Computed values

Q: What does TPSS give for HfSnSSe3 [P3m1] ((0001) plane strained biaxially by +2%)?
A: The hole mass (harmonic mean over directions) is 0.605 m_e.

Task: estimate the PBE result for Li2TaNbO6 [R3].
Answer: hole mass (harmonic mean over directions) 1.911 m_e

Q: What does PBEsol give for K2NaAlF6 [Fm-3m] ((111) plane strained biaxially by +2%, remaining dimensions unchanged) (remark: doubtful)?
A: The hole mass (harmonic mean over directions) is 3.888 m_e.

Task: estimate the optB88-vdW result for scheelite-type AgTcO4 [I41/a] (+1% uniaxial strain along [001]) (remark: doubtful).
Answer: hole mass (harmonic mean over directions) 1.986 m_e

Q: What does PBEsol give for ScNbO4 [Cmmm] (+2.25% shear strain between [001] and [100])?
A: The hole mass (harmonic mean over directions) is 2.149 m_e, the energy relative to the unstrained cell is 2.246 meV/atom and the shear stress is 2.673 GPa.

Task: estimate the PBEsol result for GeSiO4 [I41md] (uniaxial strain ε = +2.25% along [001]).
Answer: hole mass (harmonic mean over directions) 1.214 m_e, energy relative to the unstrained cell 6.376 meV/atom and uniaxial stress, positive in tension 10.60 GPa

Q: What does GFN1-xTB (tight binding) give for GeSi9 [Cm] (uniaxial strain ε = -2% along [010])?
A: The hole mass (harmonic mean over directions) is 0.288 m_e, the energy relative to the unstrained cell is 3.478 meV/atom and the uniaxial stress, positive in tension is -2.538 GPa.

Task: estimate the PBE result for Ga3Al3As2Sb4 [Cm].
Answer: hole mass (harmonic mean over directions) 0.131 m_e

Q: What does r2SCAN give for Al4P3Sb [Cm] (+3.6% shear strain between [010] and [001])?
A: The hole mass (harmonic mean over directions) is 0.300 m_e, the energy relative to the unstrained cell is 4.509 meV/atom and the shear stress is 1.784 GPa.

Task: estimate the LDA result for Mo2Se3Te [Imm2] ((010) plane strained biaxially by +3%) (remark: doubtful: the gap is so narrow that the bands may be inverted).
Answer: hole mass (harmonic mean over directions) 0.858 m_e

Q: What does PBEsol give for HfTiO4 [I-4m2] ((001) plane strained biaxially by +2.4%)?
A: The hole mass (harmonic mean over directions) is 2.132 m_e, the energy relative to the unstrained cell is 12.62 meV/atom and the mean in-plane stress, positive in tension is 6.907 GPa.

Task: estimate the LAK result for SrCaTi2O6 [P4/mmm] (on the lattice of BaCaTi2O6) (remark: doubtful).
Answer: hole mass (harmonic mean over directions) 1.193 m_e